DFT results

Compound, Space group, Theory, Theoretical energy band gap [eV]
CaSiF₆ (calcium fluosilicate), P4/nmm, r²SCAN, 8.43